Computed values

Formula & Symmetry & Case & Theory & Remark & Result & observed \\
\hline
CaCN2 & R-3m, rhombohedral & - & DFT (r2SCAN) & - & κ_L along a at room temperature (BTE, r2SCAN) 15.57 W/m-K; κ_ph(300 K) parallel to b from the Peierls–Boltzmann equation at the r²SCAN level 15.57 W/m-K; r2SCAN BTE lattice thermal conductivity along c at room temperature 16.11 W/m-K; κ-weighted median phonon MFP (r2SCAN, BTE, 300 K) 23.8 nm; isotropic average of the lattice thermal conductivity tensor at room temperature without isotopic disorder (phonon Boltzmann equation, r2SCAN meta-GGA) 15.96 W/m-K; four-phonon scattering fraction for heat-carrying modes at room temperature from the Boltzmann transport equation with r2SCAN 39.3 % & - \\
ScAlGe & Cmcm, orthorhombic & - & DFT (r2SCAN) & - & ρ(300 K) for 8 nm × 8 nm wire (r2SCAN, SOC-corrected where applicable) 30.9 uOhm cm; Drude transport lifetime τ_tr at room temperature 14.3 fs; phonon contribution to the resistivity at 77 K from Ziman's formula with the r2SCAN functional and any spin-orbit coupling (SOC) correction 2.40 uOhm cm; intraband plasma energy at the r2SCAN level 4.07 eV; temperature coefficient of the phonon-limited resistivity at room temperature (r2SCAN, with any spin-orbit correction) 0.381 % per K; resistivity anisotropy ρ_max/ρ_min (r2SCAN, with any spin-orbit correction) 1.88 & - \\
NaSr4Ge3 & I4/mcm, tetragonal & - & DFT (r2SCAN) & - & heat of formation -0.58 eV atom⁻¹ & - \\
Tl4MgI6 & Im-3m, cubic & - & r2SCAN+rVV10 & - & heat of formation -0.78 eV atom⁻¹ & - \\
MgCr2Se4 & C2/m & (001) surface & DFT (r2SCAN) & - & VBM depth below vacuum 5.53 eV & - \\
Bi2Ga4O9 & P21212 & - & DFT (r2SCAN) & - & heat of formation -1.84 eV atom⁻¹ & - \\
Ruddlesden-Popper Sr3Fe2O6 & I4/mmm, tetragonal & - & DFT (r2SCAN) & - & heat of formation -2.52 eV atom⁻¹ & formation enthalpy = -684.6 kcal/mol (298 K) \\
PtAg3 & Pmmm & - & DFT (r2SCAN) & - & K_0 136 GPa & - \\
Li2SnS3 & Cc, monoclinic & (100) surface plane & r2SCAN+rVV10 & - & surface energy per unit area 0.47 J m-2 & - \\
Ca2AlO4 & I4/mmm & - & DFT (r2SCAN) & - & cell volume per atom 11.4 Å³/atom & - \\
Ti5Re4Al & P4/mmm, tetragonal & - & the Boltzmann equation for a metal (on r2SCAN's electron-phonon coupling, with PBEsol's spin-orbit correction) & - & electron MFP at room temperature (r²SCAN, incl. SOC correction if any) 7.6 nm; phonon-limited electrical resistivity at room temperature 18.60 uOhm cm; ρ(300 K) for 8 nm × 8 nm wire (r2SCAN, SOC-corrected where applicable) 25.1 uOhm cm; r2SCAN Drude scattering time τ of electrons at room temperature, including any SOC correction 13.9 fs; resistivity anisotropy ρ_max/ρ_min (r2SCAN, with any spin-orbit correction) 4.82; electrical resistivity due to phonon scattering at room temperature in the direction of highest conductivity (r²SCAN plus any spin-orbit coupling correction) 13.68 uOhm cm & - \\
TaNb2B2 & P4/mbm, tetragonal & - & DFT (r2SCAN) & - & heat of formation -0.73 eV atom⁻¹ & - \\
ZrTaC2 & R-3m, rhombohedral & - & DFT (r2SCAN) & - & ratio of the second-largest to the largest principal plasma energy 0.93; flat-surface solar absorptance 45 %; T_vis (daylight, 10 nm thick film) 57 %; localised surface plasmon Q factor (−ε_1/ε_2) for 633 nm light 0.00; spectral reflectance at 633 nm 27 %; difference in reflectivity between polarization directions at a wavelength of 633 nm 1 points & - \\
K3SiTe3 & C2/m & - & phonons at Γ and the response to a field (r2SCAN+rVV10) & - & ε_static as supplied to AMSET 7.9; effective polar phonon energy 16 meV & - \\
Y3SnN2 & P63/mmc, hexagonal & - & Ziman's formula (on r2SCAN's electron-phonon coupling, with PBEsol's spin-orbit correction) & - & relative temperature coefficient of the electron-phonon resistivity, d(ln ρ)/dT, at room temperature 0.368 % per K & - \\
V4BeC2 & Cmcm, orthorhombic & - & r2SCAN, for the best-conducting or the mean polarisation & above a zero of ε1 at 0.92 eV that is too damped to count & lowest plasmon energy (best-conducting or mean polarization) 23.46 eV & - \\